Computed values

An O atom (bonded to 1 In, 1 Ga and 1 Zn at 1.82 to 2.01 Å) in amorphous InGaZnO<sub>4</sub> quenched at 3 K/ps (defect-free quenched configuration #8) was studied in r²SCAN with semicore states (remark: such values missed their lab check; a learned potential made the glass), where its quadrupole coupling C_Q of ¹⁷O equals 5.74 MHz.